{"compound": "wurtzite-type Al0.83Sc0.17N with gadolinium substituted on 12.5% of the cation sites", "system": "stress-free, one quasi-random Al34Sc8Gd6N48 cell", "method": "LDA", "remark": "not checked against measurements", "unit-cell dimension a [Å]": 3.262, "cell length c [Å]": 5.010}
{"compound": "dehydrated amorphous SiO2 with strained, exposed Si sites and 1.4 free OH/nm²", "system": "N atom (bonded to 2 C and Hf, and to Si of the surface) of intact adsorbed Hf(NEtMe)4, coverage 0.69 per nm²", "method": "HSE06 ΔSCF on r²SCAN+rVV10 geometries", "remark": "its lab check passed, but had no case like this; one small patch, and a learned potential made the glass; the surface is metastable, as it has a lower form; at best metastable, as a reacted form is lower", "N 1s binding energy (referenced to the vacuum level of the adsorbate-free surface, calibrated to one measured line) [eV]": 404.95}